{"compound": "Ta", "space_group": "Fm-3m", "method": "DFT-PBEsol", "electronic density of states near the Fermi level (within about 0.2 eV) [states/eV per atom]": 1.202, "Fermi velocity averaged over the Fermi surface [10⁵ m/s]": 5.713}
{"compound": "HfTaSi2", "space_group": "Immm", "method": "DFT-PBE", "electronic density of states near the Fermi level (within about 0.2 eV) [states/eV per atom]": 0.403, "Fermi velocity averaged over the Fermi surface [10⁵ m/s]": 6.530}